Task: estimate the HSE06 result for Zn on La's site in hexagonal La2O3 (P-3m1) (charge +2, spin 3/2, about C3v symmetry, nucleus: La with 7 O at 2.30 to 2.70 Å, 2.7 Å from the atom with the most spin, mean of 3 alike) (remark: a lower, rearranged state exists; the ground state is unsure; the isotropic part lacks core polarization).
Answer: ¹³⁹La isotropic hyperfine coupling constant -3.34 MHz and ¹³⁹La dipolar hyperfine term A_dip (A∥ = A_iso + 2A_dip) 9.43 MHz

Task: estimate the DD-PBE0 on HSE06 geometries result for an aluminum–lanthanum defect pair (Al_Zr–La_Zr) in ordered Hf0.5Zr0.5O2 (Pc, monoclinic) (polar orthorhombic phase, Hf and Zr in alternate (001) planes, charge -1, spin 1/2, about C1 symmetry, nucleus: La with 8 O at 2.31 to 2.90 Å, part of the defect, 4.48 Å from the atom with the most spin) (remark: this charge is never the stable one; the isotropic part lacks core polarization).
Answer: ¹³⁹La isotropic hyperfine coupling constant 71.1 MHz and ¹³⁹La dipolar hyperfine term A_dip (A∥ = A_iso + 2A_dip) 24.0 MHz